* As diffusion in bulk Rh: RPBE (remark: the same calculation in r2SCAN missed its lab check) Em(As_Rh–V_Rh) 1.21 eV